the aqueous cleavage of the Ge-Si bond of Ge(SiH3)(OH)2-SiH3 (a cluster model of SiGe) by water, 2 further explicit waters, in pure water, direct path with no adduct by ωB97M-V/C-PCM//B3LYP-D4 (remark: this method missed its lab check; ωB97M-V's barriers for Ge and SiGe are far above those from measured etch rates) => activation free energy at 25 °C (largest rise from the reactants or any earlier minimum) 168.6 kJ mol⁻¹, per-bond log10 TST rate (rate in s⁻¹) in water alone at T = 25 °C -16.8
aqueous cleavage of the Si-N bond of Si(OPO(OH)2)(OH)2-NHSiH3 (a cluster model of nitride in phosphoric acid) by F⁻ with NH4⁺, 3 additional explicit water molecules, 1 M preassociated etchant, associative pathway by ωB97M-V/C-PCM//B3LYP-D4 (remark: this method missed its lab check; a deeper minimum may come first, from which it would be higher; ωB97M-V's Si-N barriers are far below those from measured etch rates) => activation free energy at 25 °C (largest rise from the reactants or any earlier minimum) 46.3 kJ mol⁻¹, log10 of the per-bond transition state theory rate in s⁻¹ at 25 °C with 1 M preformed etchant complex 4.7
H$_3$PO$_4$-mediated hydrolytic scission of the Si–O bond in aqueous SiF$_3$-OHf(OH)$_3$ (a molecular model of hafnium silicate), 3 additional explicit H₂O, etchant at 1 mol L⁻¹, alternative pathway (associative) rather than the lowest found by PBE0-D3(BJ)/SMD//B3LYP-D4 (remark: this method missed its lab check; rough, as a constrained structure stands in for a saddle; the metal has fewer neighbors than in many solids, so may react far more easily than its film; the metal may hold too few waters; forms with a further bridge, which can be much lower, were left out) => activation free energy at 25 °C (largest rise from the reactants or any earlier minimum) 46.8 kJ mol⁻¹
Hf–O bond cleavage by F⁻ in the hafnium silicate cluster model Hf(OSiH$_3$)$_2$(OH)-OSiH$_3$ in aqueous solution, plus 3 explicit H2O, etchant conc. 1 M, route beginning with attachment of the incoming group to the metal by r²SCAN-D4/SMD//B3LYP-D4 (remark: this method missed its lab check; the metal has fewer neighbors than in many solids, so may react far more easily than its film; the metal may hold too few waters; ωB97M-V's barriers on metals are below measured ones; forms with a further bridge, which can be much lower, were left out) => activation free energy at 25 °C (largest rise from the reactants or any earlier minimum) 60.1 kJ mol⁻¹, log10 of the Eyring rate constant per bond (s⁻¹) at 25 °C and 1 M etchant 2.3